First-principles data

1. SrLa₅Ag₆(010) surface (space group Cmmm, No. 65), 8.0 Å film: r2SCAN mean NN distance 3.209 angstrom, film thickness measured between the outermost atomic centers 5.514 angstrom, shortest interatomic distance d_min 3.145 angstrom
2. CdAlSbS(112̄0) surface (space group R3m, No. 160), 6.4 Å film: HSE06 mean NN distance 2.420 angstrom, film thickness measured between the outermost atomic centers 4.924 angstrom, shortest interatomic distance d_min 2.210 angstrom
3. Co₄PdNi(110) surface (space group Amm2, No. 38), 4.3 Å film: PBEsol mean NN distance 2.339 angstrom, film thickness measured between the outermost atomic centers 3.154 angstrom, shortest interatomic distance d_min 2.288 angstrom
4. Y₅P₄S(100) surface (space group I4/m, No. 87), 8.8 Å film: r2SCAN mean NN distance 2.733 angstrom, film thickness measured between the outermost atomic centers 8.181 angstrom, shortest interatomic distance d_min 2.666 angstrom